First-principles data

hafnium vanadium nitride Hf3VN4 (Pmm2) by PET-OMAD-S (machine-learned potential) => bulk modulus 263 GPa
Zr-V-Co compound Zr3VCo2 (Fmm2) by r2SCAN meta-GGA => density of states N(E) averaged over approximately E_F ± 0.4 eV 1.213 states/eV per atom, max. Γ phonon freq. (computed cell) 226.9 1/cm
Sn5PbAs6 (Cm) by r2SCAN+rVV10 => E_f 0.0 eV atom⁻¹
V-Rh compound V2Rh3 (Immm), at 12 GPa by r2SCAN-L => volume per atom 13 Å³/atom
AlInPAs (Pmc2_1) by DFT (PBEsol) (remark: without LO-TO splitting) => highest Γ-point phonon frequency 402 1/cm
IrLaSiP (P4/nmm) by HSE06 hybrid DFT => E_f -1.3 eV atom⁻¹
cadmium mercury beryllium telluride Cd3HgBe2Te6 (P3m1) by HSE06 hybrid DFT => calculated bandgap energy 1.3 eV
titanium carbide (TiC) (P-6m2), with the lattice vectors of TiN by MACE-MPA-0 (machine-learned potential) (remark: without LO-TO splitting) => highest Γ-point phonon frequency 506 1/cm